Calculated properties

With r2SCAN+D3(BJ), we obtain for Al$_{3}$GaN$_{4}$ [P$\bar{4}$3m, #215] (remark: doubtful: it includes the strain energy of another functional's geometry) a ΔH$_{mix}$ relative to AlN (F$\bar{4}$3m) and GaN (F$\bar{4}$3m) of -0.093 meV/atom.